Q: What does G0W0@r2SCAN, with spin-orbit coupling where it matters, at 300 K give for orthorhombic ZnSiAsP (I212121)?
A: The density-of-states mass of the electrons by G0W0 is 0.70 mₑ.

Task: estimate the G0W0@r2SCAN, with spin-orbit coupling where it matters, at 300 K result for tetragonal ordered Ge0.25Si0.75 (P-4m2).
Answer: density-of-states mass of the electrons by G0W0 0.38 mₑ

Task: estimate the G0W0@r2SCAN, with spin-orbit coupling where it matters, at 300 K result for rhombohedral CaHgO2 (R-3m) (start: r²SCAN, carriers: electrons).
Answer: density-of-states mass of the electrons by G0W0 2.41 mₑ

Q: What does G0W0@r2SCAN, with spin-orbit coupling where it matters, at 300 K give for Ag2GeO3 (P212121)?
A: The density-of-states mass of the electrons by G0W0 is 0.39 mₑ.

Q: What does G0W0@r2SCAN, with spin-orbit coupling where it matters, at 300 K give for triclinic Sr2La2MgTi3O12 (P1)?
A: The density-of-states mass of the electrons by G0W0 is 2.18 mₑ.

Q: What does G0W0@r2SCAN, with spin-orbit coupling where it matters, at 300 K give for ilmenite-type CuVO3 (R-3) (start: r²SCAN, carriers: electrons)?
A: The density-of-states mass of the electrons by G0W0 is 10.7 mₑ.

Task: estimate the G0W0@r2SCAN, with spin-orbit coupling where it matters, at 300 K result for tetragonal ordered Ba0.8Ca0.2ZrO3 (P4/mmm).
Answer: density-of-states mass of the electrons by G0W0 0.80 mₑ

Task: estimate the G0W0@r2SCAN, with spin-orbit coupling where it matters, at 300 K result for monoclinic SrNb6O16 (Cm).
Answer: density-of-states mass of the electrons by G0W0 1.55 mₑ

Task: estimate the G0W0@r2SCAN, with spin-orbit coupling where it matters, at 300 K result for tetragonal AgCd2AlTe4 (I-42m).
Answer: density-of-states mass of the electrons by G0W0 0.12 mₑ

Task: estimate the G0W0@r2SCAN, with spin-orbit coupling where it matters, at 300 K result for orthorhombic CaTiO3 (Pnma).
Answer: density-of-states mass of the electrons by G0W0 1.29 mₑ

Task: estimate the G0W0@r2SCAN, with spin-orbit coupling where it matters, at 300 K result for orthorhombic Ag2CdGeSe4 (Pna21).
Answer: density-of-states mass of the electrons by G0W0 0.11 mₑ

Task: estimate the G0W0@r2SCAN, with spin-orbit coupling where it matters, at 300 K result for In4SnTe7 (Pc) (start: r²SCAN, carriers: electrons).
Answer: density-of-states mass of the electrons by G0W0 0.40 mₑ

Task: estimate the G0W0@r2SCAN, with spin-orbit coupling where it matters, at 300 K result for rhombohedral ordered InSe0.75S0.25 (R3m) (start: r²SCAN, carriers: electrons).
Answer: density-of-states mass of the electrons by G0W0 0.15 mₑ

Task: estimate the G0W0@r2SCAN, with spin-orbit coupling where it matters, at 300 K result for rhombohedral As2Te2Se (R-3m).
Answer: density-of-states mass of the electrons by G0W0 0.14 mₑ

Q: What does G0W0@r2SCAN, with spin-orbit coupling where it matters, at 300 K give for orthorhombic TiSnO4 (Cmmm)?
A: The density-of-states mass of the electrons by G0W0 is 0.72 mₑ.

Task: estimate the G0W0@r2SCAN, with spin-orbit coupling where it matters, at 300 K result for cubic Ag3Sn2Si3P6 (I-43m).
Answer: density-of-states mass of the electrons by G0W0 1.02 mₑ

Q: What does G0W0@r2SCAN, with spin-orbit coupling where it matters, at 300 K give for LiNbO3-type LiTaO3?
A: The density-of-states mass of the electrons by G0W0 is 2.86 mₑ.

Q: What does G0W0@r2SCAN, with spin-orbit coupling where it matters, at 300 K give for cubic BaZrO3 (Pm-3m)?
A: The density-of-states mass of the electrons by G0W0 is 0.99 mₑ.

Q: What does G0W0@r2SCAN, with spin-orbit coupling where it matters, at 300 K give for orthorhombic Sc2TiO5 (Cmc21)?
A: The density-of-states mass of the electrons by G0W0 is 6.95 mₑ.

Q: What does G0W0@r2SCAN, with spin-orbit coupling where it matters, at 300 K give for orthorhombic BeGeN2 (Pna21)?
A: The density-of-states mass of the electrons by G0W0 is 0.34 mₑ.

Task: estimate the G0W0@r2SCAN, with spin-orbit coupling where it matters, at 300 K result for BeSiP2 (I-42d).
Answer: density-of-states mass of the electrons by G0W0 0.89 mₑ